Computed values

| Compound | Space group | Functional | Remark | Result |
|---|---|---|---|---|
| Hf3N | R-3c | r²SCAN | - | electrical resistivity at 300 K 74.2 μΩ-cm |
| Zn8S6SeTe | R3m | GGA-PBEsol | doubtful | lattice contribution to the c-axis thermal conductivity at 300 K 7.623 W/(m·K) |